According to HSE06 on r²SCAN geometries, an O atom (neighbours Ga at 1.81 Å (which has 3 O), Ga at 1.88 Å (4 O), Ga at 2.07 Å (4 O); 1.85 Å from the defect) at an O vacancy holding one H (charge 0; as H on metal; the missing O was bonded to 1 In and 2 Ga; nearest metals Ga at 1.7 Å, In at 2.2 Å, Ga at 2.4 Å, Ga at 3.4 Å and Ga at 3.8 Å) in amorphous In-Ga-Zn oxide (In:Ga:Zn = 2:3:1) (remark: not checked against measurements; a learned potential made the glass; this form is never the stable one in HSE06) has an isotropic hyperfine interaction constant of the ¹⁷O nucleus of -54.4 MHz, a smallest-magnitude principal component of the oxygen-17 hyperfine interaction of -41.6 MHz, a principal value of A(¹⁷O) with the second-largest magnitude of -42.5 MHz and a largest-magnitude ¹⁷O A-tensor principal component of -79.0 MHz.